Relaxed structures from a DFT study of Si on B's site next to a vacancy of B in BN (P63/mmc); at the measured lattice

They can include metastable forms, forms that only their symmetry keeps from distorting, and reference structures, such as a clean host or a free molecule. Many lattices were held, and may come from another functional. Learned potentials proposed many of the starting structures, and made any amorphous part.

A supercell with the defect (82 B, 84 N and 1 Si atoms, charge -1, net moment 1 μB), relaxed in HSE06:
167
Lattice="-8.764 6.5056 -6.661 -8.764 6.5056 6.661 8.764 6.5056 -6.661" pbc="T T T"
N 0.002 11.598 -11.615
B -1.248 12.328 -11.619
N -1.255 13.762 -11.623
B -6.257 9.392 -8.358
B -3.752 9.391 -8.372
B -1.247 9.393 -8.367
N -5.003 10.114 -8.363
N -2.499 10.116 -8.365
N 0.005 10.117 -8.351
B -5.005 11.561 -8.354
B -2.5 11.561 -8.352
N -6.253 12.283 -8.353
B -6.251 13.731 -8.372
N -4.999 14.454 -8.356
B -5 15.901 -8.369
N -6.252 16.623 -8.375
B 1.26 9.398 -8.346
B 3.769 9.401 -8.321
N 2.511 10.12 -8.33
B 0.004 11.562 -8.343
N -3.751 12.284 -8.347
N -1.248 12.285 -8.343
B -3.751 13.731 -8.348
B -1.252 13.731 -8.346
N -2.5 14.454 -8.341
B -9.935 14.513 -5.406
N -8.736 13.774 -5.119
N -10.004 15.946 -5.087
N -6.261 5.083 -4.971
N -3.765 5.076 -4.979
N -1.267 5.07 -4.986
N 1.235 5.07 -4.994
N 3.735 5.099 -4.976
N 6.263 5.108 -4.973
B -7.512 5.809 -4.965
B -5.013 5.802 -4.975
B -2.516 5.796 -4.979
B -0.018 5.792 -4.986
B 2.479 5.807 -4.977
B 4.998 5.816 -4.972
N -5.015 7.247 -4.975
N -2.52 7.24 -4.987
N -0.023 7.234 -4.987
N 2.477 7.242 -4.978
N 4.992 7.248 -4.968
N -7.513 7.25 -4.974
B -8.768 7.978 -4.973
B -6.267 7.973 -4.98
B -3.766 7.965 -4.986
B -1.271 7.959 -4.98
B 1.225 7.959 -4.981
B 3.734 7.968 -4.974
B 6.247 7.98 -4.967
N -8.766 9.411 -4.981
N -6.267 9.416 -4.986
N -3.77 9.41 -4.985
N -1.275 9.405 -4.988
N 1.218 9.397 -4.983
N 3.724 9.394 -4.977
B -10.045 10.142 -4.974
B -7.526 10.144 -4.991
B -5.02 10.136 -4.99
B -2.52 10.131 -4.988
B -0.024 10.125 -4.985
B 2.477 10.114 -4.977
N -9.952 11.534 -4.961
N -7.515 11.588 -5.005
N -5.017 11.581 -4.992
N -2.521 11.577 -4.99
N -0.029 11.571 -4.988
B -8.792 12.319 -5.048
B -6.271 12.307 -4.997
B -3.769 12.303 -4.99
B -1.271 12.298 -4.987
N -3.764 13.749 -4.987
N -1.271 13.745 -4.985
N -6.254 13.755 -4.981
B -7.501 14.483 -5.013
B -5.011 14.476 -4.981
B -2.516 14.471 -4.986
N -7.506 15.933 -4.988
N -5.011 15.922 -4.98
B -6.26 16.649 -4.977
B -8.759 16.659 -4.987
B 0.002 2.886 -1.676
N -1.245 3.604 -1.66
N 1.258 3.607 -1.681
B 1.253 5.057 -1.669
N -7.508 5.78 -1.672
B -7.519 7.223 -1.682
B 0.008 7.229 -1.683
N -8.765 7.949 -1.691
N -6.267 7.95 -1.657
N 1.268 7.949 -1.74
B -11.265 9.397 -1.698
B -8.766 9.397 -1.698
B -6.267 9.398 -1.667
B -1.237 9.371 -1.664
B 1.261 9.392 -1.733
N -12.514 10.118 -1.698
N -10.013 10.118 -1.695
N -7.511 10.12 -1.695
N -5.01 10.12 -1.656
N 0.007 10.116 -1.732
B -15.016 11.562 -1.715
B -12.513 11.564 -1.725
B -10.015 11.566 -1.718
B -7.511 11.568 -1.703
B -5.007 11.57 -1.687
B -2.501 11.555 -1.668
B 0.006 11.557 -1.711
N -13.767 12.286 -1.711
N -11.263 12.287 -1.702
N -8.76 12.289 -1.704
N -6.257 12.289 -1.699
N -3.753 12.282 -1.675
N -1.251 12.278 -1.691
B -13.767 13.729 -1.717
B -11.263 13.728 -1.718
B -8.76 13.733 -1.708
B -6.254 13.737 -1.691
B -3.75 13.732 -1.672
B -1.249 13.726 -1.681
N -2.499 14.449 -1.669
N -15.019 14.452 -1.707
N -12.515 14.453 -1.721
N -10.011 14.455 -1.712
N -7.506 14.457 -1.695
N -5.001 14.456 -1.678
B -2.497 2.889 -1.648
N -3.747 3.614 -1.642
B -6.251 5.059 -1.645
B -1.255 5.056 -1.58
N -5.001 5.787 -1.578
N 0.009 5.777 -1.636
N -1.224 7.951 -1.631
N -2.506 10.104 -1.616
B -3.722 5.065 -1.536
N -2.487 5.768 -1.464
B -5.04 7.214 -1.506
B -3.763 9.417 -1.513
N -3.817 7.973 -1.146
B -2.372 7.199 -0.988
N -2.24 7.377 0.572
Si -3.756 7.962 0.771
N -5.097 7.181 1.405
N -3.76 9.523 1.419
B -5.01 5.724 1.593
B -6.298 7.948 1.566
N -6.27 9.409 1.58
B -7.525 10.13 1.643
B -5.03 10.175 1.581
B -2.485 10.185 1.557
N -2.524 2.896 1.692
B -3.778 3.656 1.68
N -6.306 5.045 1.673
N -3.801 5.041 1.654
B -7.535 5.78 1.671
N -7.546 7.235 1.671
B -8.786 7.961 1.676
N -11.278 9.411 1.676
N -8.778 9.408 1.663
B -12.527 10.137 1.681
B -10.028 10.133 1.675
N -7.507 5.777 4.956
B -7.508 7.222 4.961
N -8.76 7.942 4.974
